Simulation summary

copper gallium selenide in P42/m / PBEsol / bulk modulus 11 GPa; vs measured: CuGaSe2 (chalcopyrite, I-42d): bulk modulus 71 GPa
Hf2GaN in P63/mmc / PET-OMat-S (machine-learned potential) / bulk modulus 155 GPa